First-principles data

crystal, space group, method, remark, ω_max(Γ) [cm^-1]
BiSb3S4Te2, Cm, r2SCAN+D3(BJ), without LO-TO splitting, 263